Calculated properties

Compound; Symmetry; Case; Method; mid-gap defect formation energy in the most favourable chemical-potential limit [eV]
tetragonal BeTe; P4_2/mnm; H_i; the study of a defect (r²SCAN, against HSE06's band edges); 1.49
hexagonal S2ScTl; P6_3/mmc; H_i; the study of a defect (r²SCAN, against HSE06's band edges); 1.53
tetragonal AlBeCuHgTe4; I-4; H_i; the study of a defect (r²SCAN, against HSE06's band edges); 1.79
rhombohedral AlBeCuO3; R-3m; N_O; the study of a defect (r²SCAN, against HSE06's band edges); 3.47
alpha-Bi2O2(SeO3); Aem2; Pb on Bi's site; the study of a defect (r²SCAN+rVV10, against HSE06's band edges); 0.13
AgInGeS4; I-4; Ga on Ge's site; the study of a defect (r²SCAN, against HSE06's band edges); 0.47
MgCdSn2As4; I-4; Ge on As's site; the study of a defect (r²SCAN+rVV10, against HSE06's band edges); 1.22
tetragonal ordered ZnSe0.5S0.5; P-4m2; P_S; the study of a defect (r²SCAN, against HSE06's band edges, with one trapped carrier's self-interaction removed); 0.50
orthorhombic Ca3In2P4; Pnnm; Na_Ca; the study of a defect (r²SCAN, against HSE06's band edges); 0.02
Be2SnSiSbAs3; P2221; interstitial H; the study of a defect (r²SCAN+rVV10, against HSE06's band edges); 1.67
HgAlSiAs3; C222; interstitial H; the study of a defect (r²SCAN+rVV10, against HSE06's band edges); 1.48
tetragonal Al2As4CdSi; I-42m; H_i; the study of a defect (r²SCAN+rVV10, against HSE06's band edges); 1.85
tetragonal GeLi2S4Sr; I-42m; Ga_Ge; the study of a defect (r²SCAN, against HSE06's band edges, with one trapped carrier's self-interaction removed); 0.13
orthorhombic CdLi2S4Si; Pmn2_1; P_S; the study of a defect (r²SCAN, against HSE06's band edges); 1.45
GaAlTe2; R3m; interstitial H; the study of a defect (r²SCAN+rVV10, against HSE06's band edges); 0.89
Sr3Po2Br2; R-3m; Rb on Sr's site; the study of a defect (r²SCAN+rVV10, against HSE06's band edges, with one trapped carrier's self-interaction removed); 0.38